1. gas-phase ligand exchange between Al(CH3)2Cl and SiH2Cl2 to form Al(CH3)Cl2 and SiH2ClCH3: ωB97X-D3(BJ) reaction entropy at 298 K and 1 bar -2.2 J/(mol K), zero-point contribution to the reaction enthalpy 3.3 kJ/mol
2. gas-phase reaction Al(CH3)2Cl + HCOOH → Al(HCOO)(CH3)2 + HCl: ωB97X-D3(BJ) reaction entropy at 298 K and 1 bar -41.3 J/(mol K), zero-point contribution to the reaction enthalpy -9.2 kJ/mol
3. the gas-phase silylation CuCl + SiH4 → Cu(SiH3) + HCl: ωB97X-D3(BJ) reaction entropy at 298 K and 1 bar 9.6 J/(mol K), zero-point contribution to the reaction enthalpy -3.3 kJ/mol
4. gas-phase ligand exchange between SiH(CH3)3 and Zn(C2H5)2 to form Si(CH2CH3)(CH3)3 and ZnH(C2H5): ωB97X-D3(BJ) reaction entropy at 298 K and 1 bar -4.1 J/(mol K), zero-point contribution to the reaction enthalpy -2.1 kJ/mol
5. gas-phase ligand exchange between SiH3N(CH3)2 and SiH2I2 to form SiH3I and SiH2IN(CH3)2: ωB97X-D3(BJ) reaction entropy at 298 K and 1 bar -10.6 J/(mol K), zero-point contribution to the reaction enthalpy 1.0 kJ/mol
6. gas-phase ligand exchange between MoO2Br2 and AlCl3 to form MoO2BrCl and AlBrCl2: ωB97X-D3(BJ) reaction entropy at 298 K and 1 bar 15.8 J/(mol K), zero-point contribution to the reaction enthalpy 0.1 kJ/mol
7. the gas-phase reaction SiCl(CH3)3 + Si(NH2)4 → Si(CH3)3(NH2) + SiCl(NH2)3, second reactant: a molecular model of an amino group; surface modeled: silicon nitride: ωB97X-D3(BJ) reaction entropy at 298 K and 1 bar 33.6 J/(mol K), zero-point contribution to the reaction enthalpy -3.5 kJ/mol
8. gas-phase ligand exchange between WCl6 and AlH(CH3)2 to form WHCl5 and Al(CH3)2Cl: ωB97X-D3(BJ) reaction entropy at 298 K and 1 bar 32.8 J/(mol K), zero-point contribution to the reaction enthalpy 7.9 kJ/mol
9. reaction InF3(g) + SiH4(g) → In(SiH3)F2(g) + HF(g): ωB97X-D3(BJ) reaction entropy at 298 K and 1 bar 13.4 J/(mol K), zero-point contribution to the reaction enthalpy 2.7 kJ/mol
10. gas-phase reaction MoCl5 + SiF(OH)(OSiH3)2 → Mo(OSiF(OSiH3)2)Cl4 + HCl, second reactant: a molecular model of a silanol beside a fluoride; surface modeled: silica: ωB97X-D3(BJ) reaction entropy at 298 K and 1 bar -70.8 J/(mol K), zero-point contribution to the reaction enthalpy -6.5 kJ/mol
11. gas-phase ligand exchange between TiF4 and Si2H6 to form TiHF3 and SiH3SiH2F: ωB97X-D3(BJ) reaction entropy at 298 K and 1 bar 29.1 J/(mol K), zero-point contribution to the reaction enthalpy -1.4 kJ/mol
12. gas-phase reaction Al(CH3)2Cl + HCOOH → Al(HCOO)(CH3)Cl + CH4: ωB97X-D3(BJ) reaction entropy at 298 K and 1 bar -47.2 J/(mol K), zero-point contribution to the reaction enthalpy 1.8 kJ/mol
13. gas-phase reaction NbF5 + HI → NbF4I + HF: ωB97X-D3(BJ) reaction entropy at 298 K and 1 bar 6.0 J/(mol K), zero-point contribution to the reaction enthalpy 6.1 kJ/mol
14. abstraction MoF6(g) + H(g) → MoF5(g) + HF(g): ωB97X-D3(BJ) reaction entropy at 298 K and 1 bar 72.6 J/(mol K), zero-point contribution to the reaction enthalpy 15.2 kJ/mol
15. metathesis reaction Co(CH2CHCH2)(CO)3(g) + SiH3N(CH3)2(g) → Co(N(CH3)2)(CO)3(g) + SiH3CH2CHCH2(g): ωB97X-D3(BJ) (remark: a ground state's spin is unsure) reaction entropy at 298 K and 1 bar 53.6 J/(mol K), zero-point contribution to the reaction enthalpy -13.0 kJ/mol
16. the gas-phase oxidative addition Ir(acac) + SiH2Cl2 → Ir(SiH2Cl)(acac)Cl, acac: acetylacetonate: ωB97X-D3(BJ) reaction entropy at 298 K and 1 bar -161.6 J/(mol K), zero-point contribution to the reaction enthalpy 1.8 kJ/mol